Simulation summary

Cu2SnS3 (Cc), +2.4% biaxial strain in the (001) plane by SevenNet-0 (machine-learned potential) → energy relative to the unstrained structure 6.600 meV per atom, average in-plane normal stress (+ tensile, − compressive) 2.114 GPa
BiGaO3 (C2/m) by PBEsol → mass per unit volume 7.561 g/cc, mean nearest-neighbour (NN) spacing 1.938 Å, unit-cell parameter a 13.77 Å, b-axis lattice constant 3.343 Å, c-axis length 6.283 Å, cell angle beta (conventional cell) 97.05 °